First-principles data

At the HSE level, RaCaFe4O8 (P-31m) shows a calculated band-gap energy of 4.7 eV.

According to HSE, monoclinic CsRbAs2S4 (C2) has a calculated band-gap energy of 2.7 eV.

According to HSE, monoclinic Am(HF)(BF4)2F (P2_1/m) has a calculated band-gap energy of 3.5 eV.

According to HSE, C8H24InPSi2 (P-1) has a calculated band-gap energy of 5.0 eV.

According to HSE, orthorhombic Rb2NiCo2S4 (Fmmm) has a calculated band-gap energy of 2.3 eV.

At the GW (G0W0@r²SCAN) level, tetragonal Sr2CaBN3 (P4/mmm) shows a calculated band-gap energy of 2.0 eV.

At the HSE level, trigonal TlPmGeBr6 (P312) (remark: 4f levels left out) shows a calculated band-gap energy of 3.9 eV.

At the HSE level, Sr2InGaO5 (Cmc21) shows a calculated band-gap energy of 3.9 eV.

According to r²SCAN+rVV10, Rb2ThI5Cl (I4mm) has a calculated band-gap energy of 3.3 eV.

According to HSE, orthorhombic NiInPaS3 (Cmcm) has a calculated band-gap energy of 1.2 eV.

At the r²SCAN level, trigonal HfFe8Al3 (P3m1) shows a calculated band-gap energy of 0.0 eV.

As measured, CaSb2O6 (P-31m) has a band gap of 3.6 eV (layered structure). According to GW (G0W0@r²SCAN), rosiaite-type calcium metaantimonate has a calculated band-gap energy of 5.6 eV.